tetragonal Y<sub>5</sub>Sn<sub>2</sub>Te<sub>5</sub> (I4/mmm); r²SCAN; width of the photon-energy range with indefinite permittivity: 1.01 eV; C*<sub>ab</sub>: 5; L*: 59; red–green coordinate a*: 0.00; b*: -5; minimum plasma frequency over polarization directions: 0.31 eV
tetragonal BaMg<sub>4</sub>Cd<sub>2</sub> (P4<sub>2</sub>/mnm); r²SCAN; width of the photon-energy range with indefinite permittivity: 0.00 eV; C*<sub>ab</sub>: 1; L*: 89; red–green coordinate a*: 1; b*: 1; minimum plasma frequency over polarization directions: 4.01 eV